| Compound | Space group | Method | Magnetization M [μB per atom] |
|---|---|---|---|
| Cr₂Zr₂TiO₁₂ | Pbcn | DFT-r2SCAN | 0.00 |